DFT results

Ba7Bi3N2 (space group #139) | DFT (r2SCAN) | enthalpy of formation: -1.01 eV atom⁻¹
WMn2 (space group #227) | WC | density of states N(E) averaged over approximately EF ± 0.2 eV: 1.186 states/eV per atom
Hf5Te4 (space group #87) | DFT (PBEsol) | cell volume per atom: 23.3 Å³/atom
NbSiC2 (space group R3m) | DFT (PBEsol) | density of states N(E) averaged over approximately EF ± 0.2 eV: 0.466 states/eV per atom | ⟨vF⟩: 3.324 10⁵ m/s